DFT results

Calculations on the reaction Mo(CO)6 → Mo(CO)5* + CO at a full inhibitor layer of trimethoxy(propyl)silane (bound by Si(nPr)(OMe)3 + H* → SiC5H13O2* + CH4O; 2.8 per nm²) on amorphous SiO2 film surface with an areal OH density of 4.1/nm² (1.45 nm² cell) with optB88-vdW//r²SCAN+rVV10 (remark: not checked against measurements; from a constrained structure, not a true saddle; one patch of a glass that a learned potential made; the slab has a lower form) yield a transition-state energy referenced to the reactants at infinite separation of 3.17 eV, a reaction barrier from the adsorbed state of 3.82 eV and a transition-state destabilization by the inhibitor (positive if raised), inhibited minus uninhibited surface at their respective best sites of 3.03 eV.